DFT results

V4W (R-3m), at 12 GPa | DFT-PBEsol (remark: without LO-TO splitting) | top zone-centre optical mode: 294 cm-1